ordered HgSe₀.₂₅S₀.₇₅ in Pmn2₁; r2SCAN+rVV10; bulk elastic modulus: 56 GPa
Ta₄NbC₄ in I4/m; DFT-r2SCAN; bulk elastic modulus: 282 GPa